DFT results

LaFeF6 in Fm-3m, (001) surface, 12.8 Å film by HSE -> calculated band gap 4.20 eV